{"compound": "NbCoRu2", "space_group": "P4/mmm", "method": "r²SCAN", "Nb 4d contribution to N(EF) in states per eV per Nb atom": 0.42, "Co 3d contribution to N(EF) in states per eV per Co atom": 0.90, "Ru 4d contribution to N(EF) in states per eV per Ru atom": 0.93}
{"compound": "La₆SnGe₂Te₃", "space_group": "No. 12", "method": "r2SCAN+rVV10", "worst-axis resistivity scaling figure of merit ρ0 × λ [×10⁻¹⁶ Ω m²]": 196}
{"compound": "Fe₂ZrF₈", "space_group": "No. 12", "method": "r2SCAN+U", "net spin moment [μ_B/atom]": 0.00}
{"compound": "Nb₄Ru", "space_group": "No. 12", "method": "r²SCAN", "density of electronic states at εF [per eV per atom]": 0.71}
{"compound": "BiMgPaO₆", "space_group": "No. 149", "method": "r²SCAN", "formation enthalpy [eV atom⁻¹]": -2.49}
{"compound": "WNi₆Pt₂", "space_group": "No. 2", "method": "r²SCAN", "density of electronic states at εF [per eV per atom]": 1.05}
{"compound": "Sr₂Pd₄Sn₃Si", "space_group": "No. 115", "method": "r²SCAN", "unscreened Drude plasma energy [eV]": 4.99, "minimum unscreened ħω_p over polarizations [eV]": 3.37, "lowest plasmon excitation energy [eV]": 11.93, "−ε1/ε2 at 633 nm": 1.2, "fraction of incident sunlight absorbed by an opaque specimen [%]": 31, "luminous transmittance of a 10 nm thick film [%]": 46}
{"compound": "Na₂MgSi₅O₁₂ pyroxene", "method": "r²SCAN", "bulk modulus B [GPa]": 130}
{"compound": "BaPt₂AlSn", "space_group": "No. 11", "method": "r²SCAN", "atomic volume [Å^3/atom]": 22.9}
{"compound": "Ba3Zn2Bi4", "space_group": "C2/m", "method": "r2SCAN+rVV10", "atomic volume [Å^3/atom]": 34.9}
{"compound": "Ag₅SbTe₆", "space_group": "No. 12", "method": "r2SCAN+rVV10", "number of electrons in occupied 4d states per Ag atom": 9.8, "centre of gravity of the occupied Ag 4d states with respect to the Fermi energy [eV]": -4.48, "number of electrons in occupied 5s states per Sb atom": 1.8, "centre of gravity of the occupied Sb 5s states with respect to the Fermi energy [eV]": -9.25, "number of electrons in occupied 5p states per Sb atom": 2.8, "number of electrons in occupied 5s states per Te atom": 1.9}
{"compound": "LiV₃O₈", "space_group": "No. 11", "method": "r2SCAN + spin-orbit coupling", "spin splitting of the valence band [meV]": 0.00, "valence-band spin-splitting constant [eV Å]": 0.00, "SOC-induced conduction-band spin splitting [meV]": 0.00, "spin-splitting coefficient αCB [eV Å]": 0.00}